According to PET-OMat-S (machine-learned potential), CNV2 (P4/mmm) has a ΔHf of -0.75 eV atom⁻¹.

At the DFT-PBE level, a 2D form of Nb3S4Se2 shows a ΔHf of -1.03 eV atom⁻¹.